First-principles data

[PET-MAD-S 1.6 (machine-learned potential)] Ag9Zn [Pmmm, no. 47]: shear modulus (Hill average) = 24.86 GPa, Young's modulus (Hill average) = 67.90 GPa, Poisson's ratio (Hill average) = 0.365, longitudinal speed of sound in a polycrystal = 3.415 km/s, transverse speed of sound in a polycrystal = 1.572 km/s, elastic Debye temperature = 204.7 K